* Hf₂Sn₂S₅Se₃ (Pm, No. 6): rev-vdW-DF2 volume 24.0 Å³/atom